Simulation summary

Within r²SCAN, MgCd3O4 (Cmmm, orthorhombic) (Imma ordering) is found to have an enthalpy of formation of -1.62 eV/atom.
TiIrCuAl5 (P3m1, trigonal) was studied in PET-OMat-S (machine-learned potential), where its enthalpy of formation equals -0.44 eV/atom.
Ni2BrCl3 (P-1, triclinic) (P-1 chemical order, 50% hetero-pairs) was studied in LDA (remark: doubtful: it includes the strain energy of another functional's geometry), where its enthalpy of formation equals -0.60 eV/atom.
Within revTPSS, Al2Ga2PAs3 (F-43m, cubic) (remark: doubtful: it includes the strain energy of another functional's geometry) is found to have an enthalpy of formation of -0.40 eV/atom.